r2SCAN+rVV10 predicts that AlH4LiO4 (P21, #4) has a ΔH_f of -1.83 eV/atom.
PBEsol gives LaPd6Y (Fm-3m, #225) a ΔH_f of -0.83 eV/atom.